Compound  Symmetry  Case  Method  Remark  Result
InGaZnO4 (indium gallium zinc oxide)  P2/m, No. 10  In-site Sn adjacent to a vacant In site, long-range-ordered alloy  HSE06  the host may rearrange around Sn_In–v_In(+1); the host may rearrange around v_In(0)  binding energy (positive if they attract) (Sn_In(+1) + v_In(0) → Sn_In–v_In(+1)) 0.24 eV
HfZrO4 (hafnium zirconate)  Pc, No. 7  Hf-site Al adjacent to Hf-site Sc, long-range-ordered alloy  HSE06  -  binding energy (positive if they attract) (Fermi level at mid-gap) -0.08 eV; binding energy (positive if they attract) (Fermi level at the conduction band's bottom) -0.08 eV